Q: What does r2SCAN give for a F–Nb defect pair (F<sub>O</sub>–Nb<sub>Hf</sub>) in monoclinic hafnia?
A: The metastable transition level above valence band (0/-1) is 4.72 eV and the metastable transition level above valence band (-1/-2) is 4.82 eV.